r²SCAN gives YVB₄ in Pbam a density of 5.07 g/cm³, an energy above competing phases of -16 meV/atom, a cohesive energy of 6.36 eV/atom and a states at Fermi level of 0.18 per eV per atom.
r²SCAN predicts that the Nb₅Si₃(001) surface in I4/mcm has a surface energy of 2.23 J/m2.